[r²SCAN] Pt at the fcc Cu Σ5 (310)[001] symmetric tilt GB, one solute atom per 0.81 nm² (remark: not checked against measurements): free-surface segregation energy, ΔE_seg^FS, relative to substitutional solute in bulk Cu, for the lowest-energy site on either fracture surface (negative = segregation favored) = -0.09 eV
[ωB97M-V/SMD//B3LYP-D4 with no outer waters] aqueous conversion of [Mn(C2H7O7P2)(H2O)4]⁺ (octahedral, sextet, ligand bound by 2 phosphoryl O, protonated at alcohol O and phosphoryl O ×3) to [Mn(C2H7O7P2)(H2O)5]⁺ (octahedral, sextet, ligand bound by 1 phosphoryl O, protonated at alcohol O and phosphoryl O ×3), balanced by liquid water; ligand, in any protonation state: 1-hydroxyethane-1,1-diphosphonate (remark: not checked against measurements): standard Gibbs free energy change at 25 °C = 13.3 kJ mol⁻¹